Simulation summary

1. rutile tin dioxide [P4_2/mnm], pair made of a fluorine-for-oxygen substitution and a zinc-for-tin substitution, lowest-energy configuration for each charge state: DFT-HSE06 (remark: not checked against measurements) change in formation energy at a hydrostatic volume change of -1.5% (charge -1, Fermi level at the valence band top) 36 meV, change in formation energy at a hydrostatic volume change of +1.5% (charge -1, Fermi level at the valence band top) -44 meV, change in formation energy at -2% biaxial strain in the (001) plane (charge -1, Fermi level at the valence band top) 72 meV, change in formation energy at +2% biaxial strain in the (001) plane (charge -1, Fermi level at the valence band top) -118 meV, change in formation energy at -1% strain under uniaxial stress along [100] (charge -1, Fermi level at the valence band top) 10 meV, change in formation energy at +1% strain under uniaxial stress along [100] (charge -1, Fermi level at the valence band top) -9 meV